Calculated properties

When InGa2N2As in Imm2 is calculated with r2SCAN+SOC, the near-Fermi-level density of states (DOS, window half-width ≈ 0.2 eV) is 0.102 states/eV per atom.

When SrSi2-type BaSi₂(001) (11.7 Å thin film) is calculated with PET-OMat-S (machine-learned potential), the surface energy γ is 0.51 J m⁻².

We ran rVV10 on Mo₃Se₃STe₂ in Cm, No. 8 and found that its average volume per atom is 22.6 Å³/atom.

When Pd₂Pt₄V in C2/m, No. 12 is calculated with HSE (remark: doubtful: it includes the strain energy of another functional's geometry), the heat of formation is -0.30 eV atom⁻¹.

We ran HSE on a neutral native Sc interstitial in Al₄GaSc₃N₈ in Cm, No. 8 (32-atom simulation cell) and found that its computed widest gap in the density of states around E_F is 1.550 eV and its computed occupied-unoccupied gap is 0.000 eV.

When AlPt₅(110) in P4/mmm, No. 123 (9.8 Å thin film) is calculated with r²SCAN, the computed electronic band gap is 0.00 eV.

When Hf₅N₄(100) in I4/m, No. 87 (10.6 Å thin film) is calculated with r²SCAN, the near-Fermi-level density of states (DOS, window half-width ≈ 0.2 eV) is 0.473 states/eV per atom.

When an Ag dopant on a Pd site (site 3 of 4) in In₂NiPd₉ in P4/mmm, No. 123 (1 of 18 replaced) is calculated with HSE (remark: doubtful: the run may have ended in a false, metastable or unconverged electronic or spin state), the highest spin magnetic moment among all atomic sites is 1.443 μB.